Computed values

1. tetragonal Y₂CrPt₃Si₄ (yttrium chromium platinum silicide) (P4̄m2), neutral H interstitial, 30-atom cell, from the pure elements: PBEsol energy of formation -0.20 eV
2. triclinic W₂La₂O₉, Se incorporated on the W sublattice (5-fold site), 1 in 4: LDA (remark: doubtful: it includes the strain energy of another functional's geometry) ΔE_sub 6.12 eV
3. trigonal Pt₃Sn₂S₃Se₇ (P3m1), neutral Se vacancy (site 3 of 7), 45-atom cell: HSE06 N(E) within ~0.4 eV of EF 0.066 states/eV per atom
4. rhombohedral TaK₃SeTe₃ (R3m), Sn incorporated on the Ta sublattice, 1 in 4: HSE06 theoretical width of the largest electronic gap close to EF 2.144 eV, theoretical occupied-unoccupied gap 0.000 eV
5. tetragonal BaCoRhGe₂ (barium cobalt rhodium germanide) (I4̄m2), (100) surface plane, 6.1 Å film: r2SCAN N(E) within ~0.2 eV of EF 0.471 states/eV per atom
6. trigonal Ti₂Ru₂NiAl intermetallic (P3m1), neutral Al-on-Ti antisite (next to 3 Al, 3 Ni, 5 Ru and 3 Ti), 36-atom cell: PBEsol N(E) within ~0.4 eV of EF 0.662 states/eV per atom
7. hexagonal Rh₃Sn intermetallic (P6₃/mmc), neutral Rh-on-Sn antisite, 24-atom cell: SOGGA N(E) within ~0.4 eV of EF 1.069 states/eV per atom
8. monoclinic CaMg₃Zn₈ intermetallic (Cm): r2SCAN a-axis length 9.053 Å, b-axis length 5.223 Å, unit-cell edge length c 9.115 Å
9. triclinic Ga₂HgSe₃Te (P1): HSE06 a-axis length 5.888 Å, b-axis length 5.972 Å, unit-cell edge length c 6.860 Å
10. tetragonal Mg₂CdZn₂Se₅ (magnesium cadmium zinc selenide) (I4̄m2): r²SCAN-L (remark: doubtful: it includes the strain energy of another functional's geometry) formation energy from the elements -1.00 eV per atom
11. tetragonal RhPd₄Ni₄ intermetallic (I4/mmm): PBEsol+DMFT maximum long-time d-shell magnetic moment in the paramagnetic phase 0.491 μB, max. d-shell μ_inst 1.275 μB, effective mass enhancement 2.042
12. orthorhombic TaNbPt₄Al₁₀ intermetallic (Cmmm): PBEsol compression modulus 149 GPa
13. SrMg2WN4 (Pmn21), neutral Mg vacancy, 32-atom cell: LDA theoretical width of the largest electronic gap close to EF 2.709 eV, theoretical occupied-unoccupied gap 0.000 eV
14. Ni2InSn (Pmm2), Co substituting for Ni (site 1 of 4), 1 in 12: r2SCAN a-axis length 4.370 Å, b-axis length 5.168 Å, unit-cell edge length c 9.012 Å, average nearest-neighbor distance at the 10-coordinate dopant site 2.611 Å, change in cell volume per atom -0.137 %
15. rhombohedral Cu₂Sn₃ intermetallic (R3̄c), (0001) surface plane, 10.5 Å film: BEEF-vdW N(E) within ~0.2 eV of EF 0.505 states/eV per atom
16. trigonal TiMnTe₄ (titanium manganese telluride) (P3̄m1), Sn incorporated on the Ti sublattice, 1 in 4: r²SCAN+rVV10 a-axis length 3.951 Å, unit-cell edge length c 12.33 Å, average nearest-neighbor distance at the 6-coordinate dopant site 2.924 Å, change in cell volume per atom 2.522 %
17. monoclinic Mo₄Pd₃Pt₅ intermetallic (C2): PBEsol atomic volume 14.7 Å³ per atom
18. tetragonal Sc₂Cu₂Sn intermetallic (P4/mbm), (100) surface plane, 7.1 Å film: PBEsol γ_surf 1.55 J m⁻²
19. tetragonal Fe₄Pt₅Ni₄ intermetallic (I4/m), (101) surface plane, 10.3 Å film: PBEsol WF 4.91 eV
20. tetragonal FePd₂Cu intermetallic (I4/mmm), (100) surface plane, 5.8 Å film: TASK WF 4.14 eV
21. monoclinic Sr₂LaTaO₆ (strontium lanthanum tantalum oxide) (P2₁/c), Sc incorporated on the La sublattice, 1 in 4: DD-PBE0 theoretical width of the largest electronic gap close to EF 5.776 eV, theoretical occupied-unoccupied gap 5.776 eV
22. monoclinic Hg₂Zn₂STe₃ (Cm): r2SCAN atomic volume 29.5 Å³ per atom
23. monoclinic zinc molybdate, vanadium incorporated on the Zn sublattice, 1 in 4: HSE06 (remark: doubtful: it includes the strain energy of another functional's geometry) ΔE_sub -2.20 eV
24. tetragonal MnAuZn₂ intermetallic (I4̄m2), (100) surface plane, 6.0 Å film: HSE06 magnetic moment per atom 1.17 μB/atom